crystal & space group & case & method & calculated largest Eg near the Fermi energy [eV] & calculated highest occupied to lowest unoccupied eigenvalue gap [eV] \\
\hline
Cd2Sn2As3Sb & C2 & neutral vacancy on the tin sublattice (V_Sn), calculated in a cell of 32 atoms & HISS & 0.540 & 0.540 \\